Calculated properties

Compound; Case; Theory; Remark; Equilibrium defect charge at E_F − E_V = 0, referenced to the 4H-SiC valence band [e]; Lowest-formation-energy charge state at the 4H-SiC conduction band minimum [e]
O-vacancy defect near the SiO2–4H-SiC(11-20) interface; a-SiO2 side, 4.0 Å from interface 2, site with 2 Si nearest neighbors; HISS; "one site in one model; shallow levels aren't counted"; 2; 0.00